Formula  System  Method  Remark  Position of the 0/-1 charge transition level relative to the valence-band maximum of 4H-SiC [eV]  (0/-1) level below EC of 4H-SiC [eV]  (0/-1) charge transition level above the VBM of amorphous SiO₂ [eV]  Thermodynamic transition level (0/-1), energy below the conduction band minimum of amorphous SiO₂ [eV]
one C atom replacing Si in the vicinity of the SiO₂/4H-SiC(11̄00) interface  a-SiO₂ side, 0.3 Å from interface 1, local coordination 1 C + 3 O  HSE06  one site in one model; one charge is only metastable; involves a charge that breaks a bond of the interface's own; this method missed its lab check  3.97  -0.83  6.12  1.35